a T-phase (P4mm) BaTiO3 (001) layer between two grounded Pt (001) contacts (21 cation planes thick, ending in BaO, fcc Pt strained to fit the film, abrupt single-domain model, planes counted from the interface that the polarization points away from) was studied in r²SCAN+rVV10 (remark: not checked against measurements), where its DOS(EF) of cation plane 13 equals 2.6e-09 per eV per cation, its DOS(EF) of cation plane 14 equals 1.8e-06 per eV per cation, its DOS(EF) of cation plane 15 equals 4e-08 per eV per cation, its DOS(EF) of cation plane 16 equals 2.5e-05 per eV per cation, its DOS(EF) of cation plane 17 equals 1.5e-06 per eV per cation and its DOS(EF) of cation plane 18 equals 0.00040 per eV per cation. a short-circuited metal-ferroelectric-metal capacitor of P4mm PbTiO3(001) with RuO2-terminated SrRuO3(001) as the metal (17 cation planes thick, ending in PbO, cubic perovskite SrRuO3 strained to fit the film, abrupt single-domain model, with Ba in place of all the outermost cations at its top interface, polarized away from the top interface, planes counted from the interface that the polarization points away from) was studied in r²SCAN+rVV10 (remark: not checked against measurements), where its DOS(EF) of cation plane 13 equals 5e-05 per eV per cation, its DOS(EF) of cation plane 14 equals 0.0013 per eV per cation, its DOS(EF) of cation plane 15 equals 0.0028 per eV per cation, its DOS(EF) of cation plane 16 equals 0.022 per eV per cation and its DOS(EF) of cation plane 17 equals 0.10 per eV per cation. Within r²SCAN+rVV10, a shorted capacitor of tetragonal (P4mm) PbTiO3 (001) between Pt(001) electrodes (16 cation planes thick, ending in TiO2 below and PbO above, fcc Pt strained to fit the film, abrupt single-domain model, polarized away from the top interface, planes counted from the interface that the polarization points away from) (remark: not checked against measurements) is found to have a DOS(EF) of cation plane 13 of 0.00044 per eV per cation, a DOS(EF) of cation plane 14 of 0.017 per eV per cation, a DOS(EF) of cation plane 15 of 0.027 per eV per cation and a DOS(EF) of cation plane 16 of 0.13 per eV per cation. Within r²SCAN+rVV10, a T-phase (P4mm) BaTiO3 (001) layer between two grounded Rh (001) contacts (17 cation planes thick, ending in TiO2, fcc Rh strained to fit the film, abrupt single-domain model, planes counted from the interface that the polarization points away from) (remark: not checked against measurements) is found to have a DOS(EF) of cation plane 13 of 0.13 per eV per cation, a DOS(EF) of cation plane 14 of 0.0022 per eV per cation, a DOS(EF) of cation plane 15 of 0.20 per eV per cation, a DOS(EF) of cation plane 16 of 0.0093 per eV per cation and a DOS(EF) of cation plane 17 of 0.14 per eV per cation. a short-circuited TiC(001)/KNbO3(001)/TiC(001) heterostructure with KNbO3 in the tetragonal P4mm phase (17 cation planes thick, ending in NbO2, rock-salt TiC strained to fit the film, abrupt single-domain model, planes counted from the interface that the polarization points away from) was studied in r²SCAN+rVV10 (remark: not checked against measurements; the electrode is strained by up to 8.1%), where its DOS(EF) of cation plane 13 equals 0.40 per eV per cation, its DOS(EF) of cation plane 14 equals 0.0066 per eV per cation, its DOS(EF) of cation plane 15 equals 0.50 per eV per cation, its DOS(EF) of cation plane 16 equals 0.0062 per eV per cation and its DOS(EF) of cation plane 17 equals 0.26 per eV per cation. a shorted capacitor of tetragonal (P4mm) KNbO3 (001) between Rh-ended RhAl(001) electrodes (17 cation planes thick, ending in KO, CsCl-type RhAl strained to fit the film, abrupt single-domain model, planes counted from the interface that the polarization points away from) was studied in r²SCAN+rVV10 (remark: not checked against measurements; the electrode is strained by up to 5.6%), where its DOS(EF) of cation plane 13 equals 7.5e-06 per eV per cation, its DOS(EF) of cation plane 14 equals 0.0012 per eV per cation, its DOS(EF) of cation plane 15 equals 0.00029 per eV per cation, its DOS(EF) of cation plane 16 equals 0.029 per eV per cation and its DOS(EF) of cation plane 17 equals 0.056 per eV per cation. Within r²SCAN+rVV10, a short-circuited VN(001)/KNbO3(001)/VN(001) heterostructure with KNbO3 in the tetragonal P4mm phase (17 cation planes thick, ending in KO, rock-salt VN strained to fit the film, abrupt single-domain model, polarity named as it started, planes counted from the interface that the polarization points away from) (remark: not checked against measurements; the film lost most of its polarization as it relaxed) is found to have a DOS(EF) of cation plane 13 of 0.0091 per eV per cation, a DOS(EF) of cation plane 14 of 0.63 per eV per cation, a DOS(EF) of cation plane 15 of 0.0049 per eV per cation, a DOS(EF) of cation plane 16 of 0.31 per eV per cation and a DOS(EF) of cation plane 17 of 0.026 per eV per cation. a short-circuited metal-ferroelectric-metal capacitor of P4mm BaTiO3(001) with RuO2-terminated SrRuO3(001) as the metal (17 cation planes thick, ending in BaO, cubic perovskite SrRuO3 strained to fit the film, abrupt single-domain model, with Sr in place of all the outermost cations at its top interface, polarized away from the top interface, planes counted from the interface that the polarization points away from) was studied in r²SCAN+rVV10 (remark: not checked against measurements), where its DOS(EF) of cation plane 13 equals 2e-05 per eV per cation, its DOS(EF) of cation plane 14 equals 0.0030 per eV per cation, its DOS(EF) of cation plane 15 equals 0.00086 per eV per cation, its DOS(EF) of cation plane 16 equals 0.047 per eV per cation and its DOS(EF) of cation plane 17 equals 0.024 per eV per cation.